| formula | space group | method | formation enthalpy [eV/atom] |
|---|---|---|---|
| LaHfCo₆B₄ | Pmmm | r2SCAN meta-GGA | -0.36 |
| Mg3FeO6 | P1 | r2SCAN meta-GGA | -2.10 |
| Zn₃MoN₄ | Pmn2₁ | r2SCANh | -0.36 |
| W₃Fe | P4/mmm | r2SCAN meta-GGA | 0.36 |
| MnP-type WP | Pnma | r2SCAN meta-GGA | -0.39 |
| silver aluminum telluride (AgAlTe₂) | I4̄2d | r2SCAN meta-GGA | -0.44 |
| ditellurium pentoxide (Te₂O₅) | P2₁ | r2SCAN meta-GGA | -1.00 |
| Na₂Sn₂S₃ | C2/m | r2SCAN+rVV10 | -0.84 |